hydrogen-terminated silicon (110) with one Si-H bond per top-layer atom, etch step (*Si)(*SiH)2Si(OH) + HF(g) → (*Si)(*SiH)SiF(OH) + *SiH2 (HF breaking the Si-Si chain bond), 1.25 nm² slab model | HSE06-D3(BJ)//r²SCAN+rVV10 with a CCSD(T) cluster correction (remark: not checked against measurements) | E_ads = E(surface + reactant) − E(surface) − E(reactant) -0.39 eV | E(product) − E(separated reactants) -0.20 eV
OH-terminated SiO2(101) (α-cristobalite, single silanols, 4.9 OH nm⁻²), etch step (*NH)2(*O)SiF + H2O(g) → (*NH)2SiF(OH) + *OH (H2O breaking the Si-O back bond; NH in place of two of the site's O neighbours), 1.63 nm² slab model | r²SCAN+rVV10 (remark: not checked against measurements) | E_ads = E(surface + reactant) − E(surface) − E(reactant) -0.72 eV | E(product) − E(separated reactants) 0.13 eV | reaction energy at the most favourable site found (product relative to separated reactants) -0.02 eV